Tb2MnN3 (Immm) by PBEsol, harmonic => PBEsol highest phonon frequency ω_max 729 cm-1, PBEsol minimum phonon frequency ω_min (negative if imaginary, otherwise set to 0) 0 cm-1, lowest Γ-point optical phonon frequency (PBEsol, negative if imaginary) 119 cm-1
SbTeCl9 (P63) by HSE06 hybrid DFT => theoretical band gap Eg 3.17 eV
LiPtTe (F-43m) by anisotropic Eliashberg theory in PBEsol => superconducting transition temperature from anisotropic Eliashberg theory 1.8 K
Zr2WGe2 (P4/mbm) by r2SCAN meta-GGA => average volume per atom 17.8 Å³/atom
La3Sb (Pm-3n) by r2SCAN+rVV10 => formation enthalpy -0.60 eV atom⁻¹
GeSiBr (P-3m1) by HSE06 with spin-orbit coupling => theoretical band gap Eg 1.59 eV
CdI2-type MnI2 by r2SCAN+rVV10 => average volume per atom 33.4 Å³/atom
BaAlSi (P-6m2) by phonons alone in r2SCAN, at 300 K => electron MFP at 300 K from r²SCAN 3.2 nm
CsBi2CuS4 (Cmc21) by r2SCAN+rVV10 (remark: without LO-TO splitting) => ω_max(Γ) 307 cm-1
Ni2Hf2SeS3 (P3m1) by HSE06 hybrid DFT => theoretical band gap Eg 0.69 eV
Bi2MgTe3I2 (P-3m1) by r2SCAN+rVV10 => formation enthalpy -0.61 eV atom⁻¹
RbBi3O4Cl2 (P4/mmm) by r2SCAN+rVV10 => lowest optical phonon frequency 40 cm-1, highest zone-centre vibrational frequency including the LO shift 516 cm-1, total hyperbolic bandwidth 264 cm-1
Na2AuIn (F-43m) by r2SCAN meta-GGA => optical transmission window width above the lowest-energy plasmon 0.00 eV, spectral bandwidth of optical hyperbolicity 0.00 eV, chroma √(a*² + b*²) 27, L* value 79, a* 24, CIE b* 12
NiPtP4 (P21/c) by HSE06 hybrid DFT => theoretical band gap Eg 0.27 eV
CaNbO3(OH) (Pc) by r2SCAN meta-GGA => theoretical density 4.10 g/cm^3, energy above the convex hull of competing phases 11 meV per atom, energy of cohesion 5.90 eV atom⁻¹
SrGaZrN3 (R3m) by r2SCAN+rVV10 => average volume per atom 13.5 Å³/atom